Simulation summary

[r2SCAN ΔSCF on r2SCAN+rVV10 geometries] α-cristobalite SiO2(101) with 4.9 single silanols per nm², C atom (in C8H17FeN2; bonded to 3 H and C; C-C 1.50 Å) of the adsorbed product of the step O-H* + Fe(iPr-amd)2 → O-Fe(iPr-amd)* + HiPr-amd (iPr-amd = N,N'-diisopropylacetamidinato), coverage 0.61 per nm² (remark: not checked against measurements; the product may have lower forms; less sure, as electrons probably drifted into a level that the hole pulls down): C 1s BE shift from C with 4 bonded H neighbors in CH4 vapor = -0.09 eV, C 1s final-state shift (screening part only) vs. C bonded to 4 H in CH4(g) = -1.47 eV